According to DFT (r2SCAN), diamond-structure Si (Fd-3m) in which V replaces 0.781% of the atoms (N_V = 3.9×10²⁰ cm⁻³) (neutral dopants on a regular lattice, r2SCAN cell of the dopant-free crystal, SOC off) (remark: not checked against measurements; its carriers are neither clearly free nor bound) has a doping-induced shift of the lowest level of the split valence band edge (minority spin) of -0.354 eV, a minority-spin spectral weight carried by the lowest level arising from the splitting of the valence band maximum (VBM) of 10 %, a shift of the second-lowest minority-spin VBM-derived level upon doping of 0.034 eV and a minority-spin spectral weight of the second-lowest level of the split valence band edge of 87 %. At the TASK on r2SCAN geometries level, α-Ga2O3 (R-3c) with Ce on 3.12% of the Ga sites (1.3×10²¹ cm⁻³) (periodic array of neutral dopants, at the undoped r2SCAN lattice, no spin-orbit coupling) (remark: not checked against measurements; dopant states pin the Fermi level, so the carrier count is an estimate) shows a change in energy with doping of the lowest level split from the top of the valence band, for majority spin of -0.041 eV, a spectral weight of the lowest component of the split valence band maximum in the majority-spin channel of 49 %, an energy shift on doping of the second-lowest component of the split valence band maximum in the majority-spin channel of 0.011 eV, a 2nd-lowest E_v sublevel spectral weight (majority spin) of 26 %, a ΔE of the third-lowest VBM-derived level on doping, majority spin of 0.055 eV and a third-lowest split VB-edge level spectral weight, majority spin of 11 %. At the DFT (r2SCAN) level, P63mc GaN containing 1.2×10²¹ cm⁻³ of Mn_Ga substitutional defects (2.78% of Ga sites) (neutral dopants in a periodic supercell, lattice constants fixed at the undoped r2SCAN values, 3m site symmetry, without SOC) (remark: not checked against measurements) shows a change in energy with doping of the lowest level split from the top of the valence band, for majority spin of -0.106 eV, a spectral weight of the lowest component of the split valence band maximum in the majority-spin channel of 80 %, an energy shift on doping of the second-lowest component of the split valence band maximum in the majority-spin channel of 1.210 eV and a 2nd-lowest E_v sublevel spectral weight (majority spin) of 16 %. According to LAK on r2SCAN geometries, BP (F-43m) with Mg on 6.25% of the B sites (2.7×10²¹ cm⁻³) (periodic array of neutral dopants, at the undoped r2SCAN lattice, no spin-orbit coupling) (remark: not checked against measurements; its carriers are neither clearly free nor bound; the valence band edge is ill-defined) has a doping-induced shift of the lowest VBM-derived level of -1.125 eV, a VBM spectral weight (lowest split component) of 26 %, an energy shift upon doping of the second-lowest component of the split valence band maximum of 0.572 eV and a spectral weight in the next-to-lowest level arising from valence band edge splitting of 68 %. At the DFT (r2SCAN) level, diamond (Fd-3m) with Al on 1.56% of the C sites (2.8×10²¹ cm⁻³) (periodic array of neutral dopants, at the undoped r2SCAN lattice, no spin-orbit coupling) (remark: not checked against measurements; its carriers are neither clearly free nor bound; the valence band edge is ill-defined) shows a doping-induced shift of the lowest level of the split valence band edge (minority spin) of -1.018 eV, a minority-spin spectral weight carried by the lowest level arising from the splitting of the valence band maximum (VBM) of 31 %, a shift of the second-lowest minority-spin VBM-derived level upon doping of 0.604 eV and a minority-spin spectral weight of the second-lowest level of the split valence band edge of 66 %. At the DFT (r2SCAN) level, ZnO (P63mc) with La on 1.39% of the Zn sites (5.9×10²⁰ cm⁻³) (periodic array of neutral dopants, at the undoped r2SCAN lattice, no spin-orbit coupling) (remark: not checked against measurements) shows a doping-induced shift of the lowest VBM-derived level of -0.250 eV, a VBM spectral weight (lowest split component) of 10 %, an energy shift upon doping of the second-lowest component of the split valence band maximum of 0.023 eV and a spectral weight in the next-to-lowest level arising from valence band edge splitting of 85 %. At the LAK on r2SCAN+rVV10 geometries level, O-substituted 2H-WSe₂ (P63/mmc, 6.25% of the Se sublattice, 2.0×10²¹ dopants/cm³) (neutral dopants periodically arranged in the layered bulk, cell fixed to the undoped r2SCAN+rVV10 one, spin-orbit interaction omitted) (remark: not checked against measurements) shows a doping-induced shift of the lowest VBM-derived level of -0.709 eV, a VBM spectral weight (lowest split component) of 8 %, an energy shift upon doping of the second-lowest component of the split valence band maximum of 0.171 eV and a spectral weight in the next-to-lowest level arising from valence band edge splitting of 85 %. At the HSE06 on r2SCAN geometries level, the 4H polytype of SiC (P6₃mc) with selenium substituted for 2.78% of its carbon atoms (1.3×10²¹ dopants per cm³) (periodic dopant array (neutral), hexagonal site, first shell 4 Si, lattice not relaxed for doping (undoped r2SCAN), Cs point group at the site, without SOC) (remark: not checked against measurements; another form is close in energy, and other methods may prefer it) shows a doping-induced shift of the lowest VBM-derived level of -0.027 eV, a VBM spectral weight (lowest split component) of 48 %, an energy shift upon doping of the second-lowest component of the split valence band maximum of 0.044 eV and a spectral weight in the next-to-lowest level arising from valence band edge splitting of 43 %. According to LAK on r2SCAN geometries, Ga-doped Zn₂SnO₄ (P₄₁₂₂), 12.5% Ga_Zn, 3.1×10²¹ cm⁻³ (periodic neutral impurity centers of point group 2, first coordination shell of 6 O, pristine r2SCAN lattice vectors, non-SOC calculation) (remark: not checked against measurements; another form is close in energy, and other methods may prefer it; the valence band edge is ill-defined) has a doping-induced shift of the lowest VBM-derived level of -1.135 eV, a VBM spectral weight (lowest split component) of 11 %, an energy shift upon doping of the second-lowest component of the split valence band maximum of -0.094 eV, a spectral weight in the next-to-lowest level arising from valence band edge splitting of 49 %, a doping-induced shift of the third-lowest level into which the valence band edge splits of 0.055 eV and a percentage spectral weight of the third-lowest split VBM level of 26 %. According to DFT (r2SCAN), the P-4m2 phase of Si₃Ge with manganese substituted for 6.25% of its germanium atoms (7.5×10²⁰ dopants per cm³) (ordered alloy supercell, periodic charge-neutral doping, pristine r2SCAN lattice constants, SOC not included) (remark: not checked against measurements; the valence band edge is ill-defined) has a change in energy with doping of the lowest level split from the top of the valence band, for majority spin of -0.422 eV, a spectral weight of the lowest component of the split valence band maximum in the majority-spin channel of 48 %, an energy shift on doping of the second-lowest component of the split valence band maximum in the majority-spin channel of 0.632 eV and a 2nd-lowest E_v sublevel spectral weight (majority spin) of 49 %. According to TASK on r2SCAN geometries, InAs (F-43m) with 6.25% of the As atoms replaced by Sn (1.1×10²¹ cm⁻³) (periodically repeated neutral impurity, at the pure host's r2SCAN+rVV10 lattice constants, SOC not included) (remark: not checked against measurements) has a doping-induced shift of the lowest VBM-derived level of -0.589 eV, a VBM spectral weight (lowest split component) of 19 %, an energy shift upon doping of the second-lowest component of the split valence band maximum of 0.338 eV and a spectral weight in the next-to-lowest level arising from valence band edge splitting of 79 %. According to LAK on r2SCAN+rVV10 geometries, hexagonal 2H-MoS₂ (P63/mmc) with S sites 2.08% occupied by N (7.7×10²⁰ dopants/cm³) (neutral dopants periodically arranged in the layered bulk, cell fixed to the undoped r2SCAN+rVV10 one, spin-orbit interaction omitted) (remark: not checked against measurements) has a doping-induced shift of the lowest VBM-derived level of -0.613 eV, a VBM spectral weight (lowest split component) of 16 %, an energy shift upon doping of the second-lowest component of the split valence band maximum of 0.165 eV and a spectral weight in the next-to-lowest level arising from valence band edge splitting of 80 %.